crystal; space group; case; functional; remark; E_vac − E_F [eV]
VIr3In2; P4/mmm, #123; (110) slab, d_slab = 4.1 Å; r2SCAN meta-GGA; -; 4.51
Hf3ZrPd2; P4mm, #99; (110) slab, d_slab = 9.3 Å; N12-SX; -; 3.56
MgIrZn; I4mm, #107; (110) slab, d_slab = 17.8 Å; MS-B86bl; -; 4.31
Pd4Ni5; I4/mmm, #139; (110) slab, d_slab = 11.0 Å; HSE06 hybrid DFT; doubtful: the run may have ended in a false, metastable or unconverged electronic or spin state; 4.57
Pt5Zn4Ga; P4/mmm, #123; (101) slab, d_slab = 11.2 Å; vdW-DF2; -; 5.06
CoPtNiSi3; R3m, #160; (11-20) slab, d_slab = 3.7 Å; r2SCAN+rVV10; doubtful: the cells may differ in a second way, such as a distortion that only some of them made, so their differences needn't come from the stated change; 4.90
Ca5Au4Ge; P4/mmm, #123; (101) slab, d_slab = 10.4 Å; HSEsol; -; 3.34
W2Mo3Se10; -; Ta substituting for Mo (site 3 of 3) in a sheet, 16.7% Ta substitution; DFT (PBEsol); -; 5.35